Computed values

Task: estimate the r2SCAN result for S substituting for Al at the coincidence interface of RuAl(110) with Ti-terminated TiN(111) (one impurity atom per 1.64 nm², near-coincidence match of 13:21 surface cells, in-plane rotation 11.3°, misfit accommodated by straining TiN 1.7% and -1.2%) (remark: not checked against measurements; an idealized interface, with no sites tried inside the TiN; the conductor would break within itself first).
Answer: free-surface segregation energy from a substitutional site in bulk RuAl (negative if bound) (solute on the RuAl fracture surface) -1.41 eV